Computed values

SiH3(NSi2H6) adsorbed on amorphous Si3N4 surface with 4.3 NH2 nm⁻² and 4.3 NH nm⁻² (1.16 nm² cell) was studied in r²SCAN+rVV10 (remark: one patch of a glass that a learned potential made; the slab has a lower form), where its Δμ per cell on adsorption (positive for positive end outward) equals -0.31 e Å, its ΔE_ZPE of adsorption equals 0.05 eV and its adsorption entropy from harmonic vibrational frequencies at 250 °C and 1 bar equals -179 J/(mol K).

Within PBE0-D3(BJ)//ωB97X-D3(BJ), gaseous Rh(O)H2 (name: dihydridooxorhodium) (remark: not checked against measurements) is found to have a vertical ionization energy of 9.36 eV, an adiabatic ionization potential with rearrangement of the cation of 8.62 eV, a vertical electron affinity EA_v of 1.79 eV, an adiabatic EA of 1.95 eV and a VDE (anion) of 2.04 eV.